According to PBEsol, the F impurity in a Σ7 [-111](321) symmetric tilt boundary of FCC Rh (1.23 solute atoms per nm²) (remark: the same calculation in r2SCAN missed its lab check) has a min. E_seg, E(most stable segregation site) − E(most stable site in bulk Rh) of -1.46 eV.